Simulation summary

Within r2SCAN, B$_{4}$Ir$_{4}$Tb (P4$_{2}$/n) is found to have an average net Bader charge per Tb atom of 1.80 e, an average net Bader charge per Ir atom of -0.61 e and an average net Bader charge per B atom of 0.16 e.
Within r2SCAN+U, manganese(II) antimonate (P$\bar{3}$1m) is found to have an average net Bader charge per Mn atom of 1.63 e, an average net Bader charge per Sb atom of 3.05 e and an average net Bader charge per O atom of -1.29 e.
CuHf$_{2}$Mn (P4/mmm) was studied in r2SCAN, where its average net Bader charge per Hf atom equals 1.07 e, its average net Bader charge per Mn atom equals -0.89 e and its average net Bader charge per Cu atom equals -1.26 e.
Na$_{4}$O$_{9}$Si$_{3}$Sr (R32) was studied in r2SCAN, where its average net Bader charge per Na atom equals 0.89 e, its average net Bader charge per Sr atom equals 1.64 e, its average net Bader charge per Si atom equals 3.31 e and its average net Bader charge per O atom equals -1.68 e.
Within r2SCAN, PtSnY (Pnma) is found to have an average net Bader charge per Y atom of 1.76 e, an average net Bader charge per Pt atom of -1.80 e and an average net Bader charge per Sn atom of 0.04 e.
Rb2CaPaSe4 (P2/m) was studied in r2SCAN+rVV10, where its average net Bader charge per Rb atom equals 0.79 e, its average net Bader charge per Ca atom equals 1.50 e, its average net Bader charge per Pa atom equals 2.12 e and its average net Bader charge per Se atom equals -1.30 e.
Ba6MgAg5 (Cmmm) was studied in r2SCAN, where its average net Bader charge per Ba atom equals 1.09 e, its average net Bader charge per Mg atom equals -0.55 e and its average net Bader charge per Ag atom equals -1.20 e.
BaCu2SnGe (P4/nmm) was studied in r2SCAN, where its average net Bader charge per Ba atom equals 1.23 e, its average net Bader charge per Cu atom equals -0.24 e, its average net Bader charge per Sn atom equals -0.17 e and its average net Bader charge per Ge atom equals -0.57 e.
Al$_{8}$Fe$_{4}$La (I4/mmm) was studied in r2SCAN, where its average net Bader charge per La atom equals 1.24 e, its average net Bader charge per Fe atom equals -1.40 e and its average net Bader charge per Al atom equals 0.55 e.
Rh$_{4}$ScSn$_{3}$Sr$_{2}$ (P$\bar{4}$m2) was studied in r2SCAN, where its average net Bader charge per Sr atom equals 1.39 e, its average net Bader charge per Sc atom equals 1.49 e, its average net Bader charge per Rh atom equals -1.12 e and its average net Bader charge per Sn atom equals 0.06 e.
Within r2SCAN, Fe$_{3}$PdPt$_{6}$ (P2$_{1}$/m) is found to have an average net Bader charge per Fe atom of 0.87 e, an average net Bader charge per Pd atom of 0.09 e and an average net Bader charge per Pt atom of -0.45 e.
Within r2SCAN+rVV10, KS$_{6}$TaU (P312) is found to have an average net Bader charge per K atom of 0.85 e, an average net Bader charge per U atom of 2.18 e, an average net Bader charge per Ta atom of 2.23 e and an average net Bader charge per S atom of -0.88 e.
MgS (P63mc) was studied in r2SCAN, where its average net Bader charge per Mg atom equals 1.68 e and its average net Bader charge per S atom equals -1.68 e.
Within r2SCAN+rVV10, C12H7Br2N (P21) is found to have an average net Bader charge per C atom of 0.05 e, an average net Bader charge per H atom of 0.13 e, an average net Bader charge per N atom of -1.34 e and an average net Bader charge per Br atom of -0.11 e.
Ag3Cr(PO4)2 (C2/m) was studied in r2SCAN+U, where its average net Bader charge per Ag atom equals 0.70 e, its average net Bader charge per Cr atom equals 2.00 e, its average net Bader charge per P atom equals 3.87 e and its average net Bader charge per O atom equals -1.48 e.
MgAl2TeO6 (C2/c) was studied in r2SCAN, where its average net Bader charge per Mg atom equals 1.77 e, its average net Bader charge per Al atom equals 2.57 e, its average net Bader charge per Te atom equals 2.44 e and its average net Bader charge per O atom equals -1.56 e.